We ran HSE06 on an O vacancy with added H near the interface of HfO2 on Si(001) (1.1 Å into the amorphous HfO2 from interface 1, the upper (001) face of Si against HfO2) (remark: one site in one model; not checked against measurements) and found that its H binding energy (positive if bound) relative to interstitial H 6.9 Å into amorphous HfO2, Fermi level at the VBM of Si is 0.07 eV and its binding energy of H relative to an interstitial H 6.9 Å into the amorphous HfO2, E_F at midgap of Si (positive = bound) is 0.07 eV.